{"formula": "PdPt7Ge4Si4", "sg": "Cm", "xc": "DFT (PBEsol)", "remark": "doubtful: it includes the strain energy of another functional's geometry", "formation energy referenced to the Cm phases of Pd2GeSi and Pt2GeSi [meV/atom]": -10.10}